DFT results

CaLaCrO4 (space group Aem2, No. 39)
functional: DFT (PBE)
calculated min. direct gap: 1.80 eV

CoFeO2(OH)2 (space group Pm)
functional: r2SCAN+rVV10
calculated min. direct gap: 1.36 eV

KNbO3 (space group P4mm, No. 99)
functional: r2SCANh
calculated min. direct gap: 3.71 eV
mass per unit volume: 4.64 g/cm³
E_compound − E_competing phases: -92 meV atom⁻¹
measured: KNbO3 (Amm2): density = 4.59 g/cm³ (298 K)

RbBF4 (space group P4/n, No. 85)
functional: hybrid DFT (HSE06)
calculated min. direct gap: 10.52 eV

PbSe (space group I41/a, No. 88)
functional: DFT (PBE)
calculated min. direct gap: 1.08 eV
measured: PbSe (rocksalt, Fm-3m): smallest direct gap = 0.29 eV (300 K)

KAg3TiS4 (space group P-43m, No. 215)
functional: r2SCAN+rVV10
calculated min. direct gap: 2.16 eV

Ni6Fe3Si3O16 (space group C2, No. 5)
functional: hybrid DFT (HSE06)
calculated min. direct gap: 1.70 eV
mass per unit volume: 5.29 g/cm³

Rb2FeF6 (space group C2/m, No. 12)
functional: r2SCAN+U
calculated min. direct gap: 0.74 eV

MnP2O6 (space group I-42m, No. 121)
functional: DFT (PBE)
calculated min. direct gap: 3.28 eV

RuTeSe (space group Pca21, No. 29)
functional: hybrid DFT (HSE06)
calculated min. direct gap: 1.31 eV

RhSbSe (space group P213)
functional: hybrid DFT (HSE06)
calculated min. direct gap: 1.53 eV

LiTcO(PO4) (space group Cmme)
functional: DFT (r2SCAN)
calculated min. direct gap: 1.46 eV